{"formula": "alpha-AlF3 (01-12), 6-fold coordinated site", "case": "reaction AlBr2* + F* + SiBr4(g) → AlBr3* + SiFBr3(g) at a top Al atom (originally bonded to 6 F), 1.92 nm² slab cell", "xc": "RPBE//r2SCAN+rVV10", "remark": "not checked against measurements; a state may be metastable", "ligand uptake energy (negative = exothermic) [eV]": 1.06}